Calculated properties

aqueous cleavage of the Sn-O bond of Sn(CH3)2(OH)-OSn(OH)2CH3 (a cluster model of a tin-oxo resist) by F⁻, microsolvated by 3 extra waters, 1 mol/L etchant, metal binds the entering ligand first | ωB97M-V/SMD//B3LYP-D4 (remark: this method missed its lab check; no saddle was found, so a constrained structure stands in for it; includes the metal's uptake of water; the metal may hold too few waters; forms with a further bridge, which can be much lower, were left out) | ΔE$_{elec}$ of the Sn–O bond-breaking transition state TS2 vs. separated reactants -58.1 kJ/mol
HF-induced Si-Cl cleavage in SiH(SiH$_{3}$)$_{2}$-Cl (halogen-etched Si cluster model, aqueous), 3 additional explicit water molecules, 1 M etchant, associative mechanism | ωB97M-V/SMD//B3LYP-D4 (remark: this method missed its lab check) | electronic energy change from the isolated reactants to transition state 2 (hydrogen transfer) -52.7 kJ/mol